First-principles data

With r2SCAN, we obtain for Mn substituting for Ti in cubic SrTiO3 [Pm-3m] (1 in 8) a substitution energy E_sub of 4.2 eV.
Calculations on the orthorhombic Ta5Ru(010) surface [Cmmm] (d_slab = 6.8 Å) with vdW-DF2 yield a work function φ of 5.0 eV.